Computed values

| Crystal | Space group | Functional | Remark | Formation energy referenced to the Immm phases of Ba₂Sr₃Pd and Ba₂Sr₃Pt [meV atom⁻¹] |
|---|---|---|---|---|
| Ba4Sr6PdPt | C2/m | r²SCAN+SOC | doubtful: it includes the strain energy of another functional's geometry | -1.164 |